formula; symmetry; system; method; remark; result
hydroxylated α-Al2O3(0001), with 15.3 bridging OH per nm²; -; "C atom (in a molecule with no bond to the surface; bonded to 2 H and 2 C; one of 2 alike) of intact adsorbed Ru(EtCp)2, coverage 0.73 per nm²"; r²SCAN ΔSCF on r²SCAN+rVV10 geometries; not checked against measurements; "core-level C 1s binding-energy shift (relative to C bonded to 2 H and 2 C in gaseous Ru(EtCp)2) -0.74 eV; initial-state part of the C 1s shift (relative to C bonded to 2 H and 2 C in gaseous Ru(EtCp)2) -0.14 eV; final-state (screening) part of the C 1s shift (relative to C bonded to 2 H and 2 C in gaseous Ru(EtCp)2) -0.60 eV"
BN; F-43m; Be on B's site next to a vacancy of N, charge -1, spin 1/2, about Cs symmetry, nucleus: B with 3 N at 1.54 to 1.62 Å, 2.67 Å from the atom with the most spin, mean of 2 alike; HSE06; in a test radical the isotropic part was over 25% off the all-electron value; "isotropic ¹¹B hyperfine coupling constant 68.4 MHz; b(¹¹B) (A∥ = a + 2b) 7.12 MHz"